{"compound": "ordered GaTe₀.₅Se₀.₅", "space_group": "P3̄m1", "system": "P-3m1 order with 15% unlike pairs", "method": "vdW-DF-C09", "remark": "doubtful: it includes the strain energy of another functional's geometry", "energy relative to the P6̄m2 ordering with 30% unlike pairs [meV per atom]": -0.166}
{"compound": "NbSSe", "space_group": "P6̄m2", "system": "P-6m2 order with 5% unlike pairs", "method": "DFT-LDA", "remark": "doubtful: it includes the strain energy of another functional's geometry", "energy relative to the P6̄m2 ordering with 30% unlike pairs [meV per atom]": -2.734}